First-principles data

- ZrO₂ glass, reaction Zr-O + H2 → Zr-H + H-O of one molecule with one Zr-O bond, transition state at one 2.07 Å bond chosen for its low TS energy, attacked Zr coordinated by 6 O, leaving O by 3 Zr at 126° and 129° to that bond: r2SCAN+rVV10 (remark: a learned potential made the glass; other bonds change too; the attacked bond doesn't fully break; a higher saddle may lie on the way) Bader charge of the attacked Zr 2.66 e, Bader charge of the leaving O -1.28 e, Bader charge of the molecule's attacking H -0.46 e, Bader charge of the transferred H 0.42 e